Computed values

r2SCAN+rVV10 with HSE06 band edges predicts that the LaSe(100) [Fm-3m]/Ca2Sn(100) [Pnma] interface (remark: this method failed a lab check: a barrier's change between two metals on one substrate) has an electron barrier of 0.17 eV and a hole barrier of 0.20 eV.
r2SCAN with HSE06 band edges gives Bi on CdS(10-10) (remark: this method failed a lab check: a barrier's change between two contacts on one III–V crystal; this method failed a lab check: a barrier's change between two nitrides or other such compounds on Si or Ge) an electron barrier of 0.57 eV and a hole barrier of 1.60 eV.
r2SCAN with HSE06 band edges gives the Cu2As/Ga2AsSb(001) interface (remark: this method failed its lab check) an electron barrier of 0.17 eV and a hole barrier of 0.25 eV.
r2SCAN+rVV10 with HSE06 band edges predicts that P6/mmm MgB2(0001) on R-3 In6WO12(0001) (remark: this method failed a lab check: a barrier's change between two metals on one substrate) has an electron barrier of 0.12 eV and a hole barrier of 3.60 eV.
r2SCAN with HSE06 band edges gives the NiB/SiGe(001) interface (remark: this method failed its lab check) an electron barrier of 0.69 eV and a hole barrier of 0.34 eV.
r2SCAN with HSE06 band edges gives the VPd3/Ge(111) interface (remark: this method failed its lab check) an electron barrier of 0.67 eV and a hole barrier of -0.02 eV.
r2SCAN+rVV10 with HSE06 band edges predicts that a Sc(0001) contact to 1L WSi2N4 (remark: this method failed a lab check: a barrier's change between two contacts, against spectra) has an electron barrier of 0.008 eV and a hole barrier of 2.686 eV.
r2SCAN with HSE06 band edges gives the Ti3Pt5/Si(001) interface (remark: this method failed its lab check) an electron barrier of 0.50 eV and a hole barrier of 0.62 eV.
r2SCAN+rVV10 with HSE06 band edges predicts that a Rh(111) coating on corundum-structured Al2O3(11−20) has an electron barrier of 4.01 eV.
r2SCAN+rVV10 with HSE06 band edges gives Pm-3m TbMg(100) on Pmn21 Cu2CdSiS4(010) (remark: this method failed a lab check: a barrier's change between two metals on one substrate; 4f levels left out) an electron barrier of 1.12 eV and a hole barrier of 1.24 eV.
r2SCAN with HSE06 band edges gives the VSi2/SiGe(001) interface an electron barrier of 0.72 eV and a hole barrier of 0.31 eV.
r2SCAN+rVV10 with HSE06 band edges gives the CoGe(100) [C2/m]/MgWO4(110) [P2/c] interface (remark: this method failed a lab check: a barrier's change between two metals on one substrate) an electron barrier of 0.98 eV and a hole barrier of 3.83 eV.
r2SCAN with HSE06 band edges predicts that the HfH2/AlGaN2(0001) interface (remark: this method failed its lab check) has an electron barrier of 0.92 eV and a hole barrier of 3.26 eV.
r2SCAN with HSE06 band edges gives the Ta2Ni/AlGaAs2(001) interface (remark: this method failed its lab check) an electron barrier of 0.95 eV and a hole barrier of 0.79 eV.
r2SCAN with HSE06 band edges predicts that the ZrVSi/ZnO(10-10) interface (remark: this method failed its lab check) has an electron barrier of 0.03 eV and a hole barrier of 2.47 eV.
r2SCAN+rVV10 with HSE06 band edges gives Pm-3m CuAu3(100) on Ia-3d Y3Al5O12(100) (remark: this method failed a lab check: a barrier's change between two metals on one substrate) an electron barrier of 2.55 eV and a hole barrier of 3.69 eV.
r2SCAN+rVV10 with HSE06 band edges predicts that the Pt3Te4(0001) [R-3m]/Sr2Sn(101) [Pnma] interface (remark: this method failed a lab check: a barrier's change between two metals on one substrate) has an electron barrier of 0.30 eV and a hole barrier of 0.22 eV.
r2SCAN+rVV10 with HSE06 band edges predicts that the Ni5Ge3(100) [C2]/Ba2SnO4(001) [I4/mmm] interface (remark: this method failed a lab check: a barrier's change between two metals on one substrate) has an electron barrier of 1.46 eV and a hole barrier of 2.96 eV.
r2SCAN with HSE06 band edges gives ZrMo2 on 6H-SiC(0001) (remark: this method failed its lab check) an electron barrier of 0.79 eV and a hole barrier of 2.12 eV.
r2SCAN with HSE06 band edges gives the TiRu/Si(001) interface (remark: this method failed its lab check) an electron barrier of 0.46 eV and a hole barrier of 0.66 eV.
r2SCAN with HSE06 band edges predicts that the RuGa/GaN(0001) interface (remark: this method failed its lab check) has an electron barrier of 1.06 eV and a hole barrier of 2.09 eV.
r2SCAN+rVV10 with HSE06 band edges gives an Ag(001) coating on LiF(001) an electron barrier of 5.93 eV.
r2SCAN with HSE06 band edges gives the YS/ZnO(10-10) interface (remark: this method failed its lab check) an electron barrier of -0.26 eV and a hole barrier of 2.75 eV.
r2SCAN with hybrid band edges predicts that the a-Ta0.9B0.1O2.4/Si heterojunction (remark: a learned potential made the glass; this method failed its lab check) has an electron barrier of 0.536 eV and a hole barrier of 3.937 eV.
r2SCAN with HSE06 band edges gives the YIn3/AlSb(001) interface (remark: this method failed its lab check) an electron barrier of 0.67 eV and a hole barrier of 0.90 eV.
r2SCAN with HSE06 band edges predicts that the Hf2Au/β-Ga2O3(001) interface (remark: this method failed its lab check) has an electron barrier of -0.16 eV and a hole barrier of 4.35 eV.
r2SCAN+rVV10 with HSE06 band edges gives Fm-3m Pt(111) on P2/c ZnWO4(010) (remark: this method failed a lab check: a barrier's change between two metals on one substrate) an electron barrier of 1.19 eV and a hole barrier of 3.16 eV.
r2SCAN with hybrid band edges gives the a-Be2Tm2O5/GaN heterojunction (remark: a learned potential made the glass; this method failed a lab check: barrier for electrons; 4f levels left out) an electron barrier of 2.053 eV.
r2SCAN+rVV10 with HSE06 band edges predicts that monolayer α-In2Se3 (tetrahedral In down) on HfSiS (remark: this method failed a lab check: a barrier's change between two contacts, against spectra) has an electron barrier of 0.662 eV and a hole barrier of 0.876 eV.
r2SCAN+rVV10 with HSE06 band edges gives the MoSi2(001) [I4/mmm]/NaInSe2(10-14) [R-3m] interface (remark: this method failed a lab check: a barrier's change between two metals on one substrate) an electron barrier of 0.03 eV and a hole barrier of 1.75 eV.
r2SCAN+rVV10 with HSE06 band edges predicts that an In(101) coating on Sr-ended SrSnO3(010) has an electron barrier of 0.21 eV.
r2SCAN+rVV10 with HSE06 band edges gives the TiIr3(100) [Pm-3m]/Ba2CaWO6(110) [I4/m] interface (remark: this method failed a lab check: a barrier's change between two metals on one substrate) an electron barrier of 0.68 eV and a hole barrier of 3.57 eV.